Calculations on a Hf₅Sn₂C₃(011̄8) slab (R3̄m) with DFT-r2SCAN yield a surface energy of 2.0 J/m2. With DFT-r2SCAN, we obtain for a Na₆UMo₄O₁₈(001) slab (P1̄) a surface energy of 0.2 J/m2. With DFT-r2SCAN, we obtain for a Pa₂PtAl₃(213̄0) slab (P6₃/mmc) a surface energy of 1.7 J/m2. Calculations on a SrCa₃O₄(100) slab (I4/mmm) with DFT-r2SCAN yield a surface energy of 0.7 J/m2.